Calculated properties

DFT (PBEsol) predicts that yttrium(III) phosphide [Cmcm] has an electronic DOS in a window of about ±0.2 eV centered on the Fermi energy of 0.113 states/eV per atom.
vdW-DF2 gives ordered Hf<sub>0.25</sub>Zr<sub>0.75</sub>N [C2/m] (+1.5% uniaxial strain along [100], other dimensions held) an electronic DOS in a window of about ±0.2 eV centered on the Fermi energy of 0.361 states/eV per atom, a strain energy of 3.114 meV per atom and a σ<sub>uniaxial</sub> (tensile > 0) of 5.309 GPa.
HSE06+D3(BJ) predicts that Se<sub>2</sub>SnTe<sub>2</sub>Zr [P-3m1] (on the lattice of ZrPtSe2Te2) has an electronic DOS in a window of about ±0.2 eV centered on the Fermi energy of 0.161 states/eV per atom.
WC gives BiGa<sub>2</sub>Mg<sub>5</sub> [I4/mmm] (+1.6% biaxial strain in the (001) plane) an electronic DOS in a window of about ±0.2 eV centered on the Fermi energy of 0.415 states/eV per atom.
r2SCAN meta-GGA gives NbW [Cmmm] an electronic DOS in a window of about ±0.2 eV centered on the Fermi energy of 0.668 states/eV per atom and an average v<sub>F</sub> of 7.091 10⁵ m/s.
OFR2 gives Bi<sub>2</sub>HgSn<sub>2</sub> [I4/mmm] an electronic DOS in a window of about ±0.2 eV centered on the Fermi energy of 0.340 states/eV per atom.
OFR2 gives CoNi<sub>2</sub>Ru [Imm2] an electronic DOS in a window of about ±0.2 eV centered on the Fermi energy of 1.228 states/eV per atom, an average v<sub>F</sub> of 2.484 10⁵ m/s, a spin polarization near the Fermi level of -19.69 % and a maximum atom-resolved spin moment of 1.652 μB.
DFT (PBEsol) gives CsCl-type IrTi an electronic DOS in a window of about ±0.2 eV centered on the Fermi energy of 1.530 states/eV per atom and an average v<sub>F</sub> of 3.477 10⁵ m/s.
DFT (PBEsol) predicts that AgAu<sub>2</sub>Sb [P4/mmm] (remark: doubtful) has an electronic DOS in a window of about ±0.2 eV centered on the Fermi energy of 0.375 states/eV per atom.
r2SCAN meta-GGA gives ordered Ba<sub>0.5</sub>Sr<sub>0.5</sub>RuO<sub>3</sub> [Imm2] an electronic DOS in a window of about ±0.2 eV centered on the Fermi energy of 0.247 states/eV per atom, a spin polarization near the Fermi level of -83.17 % and a maximum atom-resolved spin moment of 1.408 μB.
HSE06 hybrid DFT gives TaPd [Pm-3m] an electronic DOS in a window of about ±0.2 eV centered on the Fermi energy of 1.127 states/eV per atom, an average v<sub>F</sub> of 4.353 10⁵ m/s and a relative total energy (P4/nmm phase taken as zero) of 472.3 meV per atom.
revTPSS gives FeMgSc<sub>2</sub> [P4/mmm] (+2% biaxial strain in the (001) plane) an electronic DOS in a window of about ±0.2 eV centered on the Fermi energy of 0.445 states/eV per atom and an avg. in-plane stress (+ = tension) of 2.875 GPa.
SCAN+rVV10 gives Cs<sub>3</sub>H<sub>6</sub>Re [Fm-3m] an electronic DOS in a window of about ±0.2 eV centered on the Fermi energy of 0.617 states/eV per atom, a spin polarization near the Fermi level of -100 % and a maximum atom-resolved spin moment of 1.898 μB.
rSCAN predicts that As<sub>2</sub>PtRb<sub>4</sub> [R-3m] has an electronic DOS in a window of about ±0.2 eV centered on the Fermi energy of 0.960 states/eV per atom.
OFR2 predicts that L12 InNi<sub>3</sub> (+3% shear strain between [001] and [110]) has an electronic DOS in a window of about ±0.2 eV centered on the Fermi energy of 0.856 states/eV per atom, an average v<sub>F</sub> of 2.596 10⁵ m/s, a spin polarization near the Fermi level of -58.31 %, a maximum atom-resolved spin moment of 0.278 μB, a strain energy of 3.776 meV per atom and a shear stress of 3.239 GPa.
DFT-LDA predicts that Ge<sub>4</sub>NbRu<sub>5</sub> [P4/mmm] has an electronic DOS in a window of about ±0.2 eV centered on the Fermi energy of 0.422 states/eV per atom.
r2SCAN+SOC predicts that Cl<sub>5</sub>FNa<sub>2</sub>Tc [I4mm] has an electronic DOS in a window of about ±0.2 eV centered on the Fermi energy of 0.909 states/eV per atom.
MVS predicts that CuN<sub>2</sub>Ni<sub>7</sub> [P4/mmm] has an electronic DOS in a window of about ±0.2 eV centered on the Fermi energy of 1.241 states/eV per atom, a spin polarization near the Fermi level of -73.48 % and a maximum atom-resolved spin moment of 0.769 μB.
DFT-LDA predicts that lithium hexafluoromolybdate(IV) [P312] has an electronic DOS in a window of about ±0.2 eV centered on the Fermi energy of 0.857 states/eV per atom, a spin polarization near the Fermi level of 100 % and a maximum atom-resolved spin moment of 1.613 μB.
TPSS predicts that As<sub>2</sub>F<sub>2</sub>OSr<sub>2</sub>Ti<sub>2</sub> [I4/mmm] has an electronic DOS in a window of about ±0.2 eV centered on the Fermi energy of 0.401 states/eV per atom.
r2SCAN meta-GGA predicts that AlFeSn [I4mm] has an electronic DOS in a window of about ±0.2 eV centered on the Fermi energy of 0.168 states/eV per atom, an average v<sub>F</sub> of 6.657 10⁵ m/s, a spin polarization near the Fermi level of 93.86 % and a maximum atom-resolved spin moment of 1.396 μB.
r2SCAN meta-GGA gives Ga<sub>2</sub>Pt<sub>4</sub>ScTa [P-6m2] (at 3 GPa) an electronic DOS in a window of about ±0.2 eV centered on the Fermi energy of 0.414 states/eV per atom.
DFT-LDA gives Se<sub>4</sub>Te<sub>2</sub>W<sub>2</sub>Zr [P3m1] an electronic DOS in a window of about ±0.2 eV centered on the Fermi energy of 0.396 states/eV per atom.
HSE06 hybrid DFT predicts that AgSe [I4/m] (+2.4% uniaxial strain along [001]) has an electronic DOS in a window of about ±0.2 eV centered on the Fermi energy of 0.285 states/eV per atom.
DFT (PBEsol) gives Rh8Cu [I4/mmm] an electronic DOS in a window of about ±0.2 eV centered on the Fermi energy of 1.639 states/eV per atom, a modulus of rigidity (Hill average) of 136.3 GPa, a Young's modulus (Voigt–Reuss–Hill average) of 351.1 GPa, a second-order elastic constant C<sub>11</sub> of 475.9 GPa, a second-order elastic constant C<sub>12</sub> of 145.2 GPa and a second-order elastic constant C<sub>13</sub> of 205.6 GPa.
DFT-LDA predicts that AgCu<sub>3</sub> [C2/m] (+2.4% biaxial strain in the (001) plane, other dimensions held) has an electronic DOS in a window of about ±0.2 eV centered on the Fermi energy of 0.312 states/eV per atom, an average v<sub>F</sub> of 9.894 10⁵ m/s, a strain energy of 16.13 meV per atom and an avg. in-plane stress (+ = tension) of 8.157 GPa.
AM05 predicts that CSiZr<sub>2</sub> [P6<sub>3</sub>/mmc] (+1% biaxial strain in the (0001) plane, other dimensions held) has an electronic DOS in a window of about ±0.2 eV centered on the Fermi energy of 0.371 states/eV per atom.
HSE06 hybrid DFT predicts that SnMoS2Se2 [Pm] (at 4 GPa) (remark: doubtful: the average over energy may be far from the value at the Fermi level itself, and can even change the other way) has an electronic DOS in a window of about ±0.2 eV centered on the Fermi energy of 0.203 states/eV per atom.
HSEsol predicts that Ni<sub>3</sub>Se<sub>4</sub>V [P-42m] (+1% biaxial strain in the (001) plane) has an electronic DOS in a window of about ±0.2 eV centered on the Fermi energy of 0.708 states/eV per atom, a strain energy of 1.000 meV per atom and an avg. in-plane stress (+ = tension) of 0.864 GPa.
HSE06 hybrid DFT predicts that CSr<sub>3</sub> [Cmme] (on the lattice of Ba3C) has an electronic DOS in a window of about ±0.2 eV centered on the Fermi energy of 0.877 states/eV per atom.
DFT (PBEsol) predicts that manganese aluminum [Pm-3m] (+2.4% biaxial strain in the (001) plane, other dimensions held) has an electronic DOS in a window of about ±0.2 eV centered on the Fermi energy of 1.062 states/eV per atom, an average v<sub>F</sub> of 2.542 10⁵ m/s, a spin polarization near the Fermi level of -78.11 %, a maximum atom-resolved spin moment of 1.893 μB, a strain energy of 13.45 meV per atom and an avg. in-plane stress (+ = tension) of 7.005 GPa. In experiments on unstrained MnAl (τ, P4/mmm), the ordered moment is 1.94 μB (for Mn).
HSE06 hybrid DFT predicts that Cr<sub>4</sub>GaMo [F-43m] has an electronic DOS in a window of about ±0.2 eV centered on the Fermi energy of 0.399 states/eV per atom, a modulus of rigidity (Hill average) of 107.4 GPa, a Young's modulus (Voigt–Reuss–Hill average) of 282.6 GPa, a second-order elastic constant C<sub>11</sub> of 368.8 GPa, a second-order elastic constant C<sub>12</sub> of 198.4 GPa and a second-order elastic constant C<sub>44</sub> of 125.4 GPa.